First-principles data

S (space group P3_221, No. 154), Se_S defect, 1 in every 27 substituted
functional: hybrid DFT (HSE06)
computed largest E_g near the Fermi energy: 3.429 eV
computed energy separation between the highest filled and lowest empty states: 3.429 eV
measured: undoped S (native sulfur, Fddd): band gap = 2.6 eV (approximate)

beta-Si3N4 (space group P63/m), Bi substituting for Si, 1 in 12
functional: DFT (PBE)
remark: doubtful
substitution energy E_sub: 8.00 eV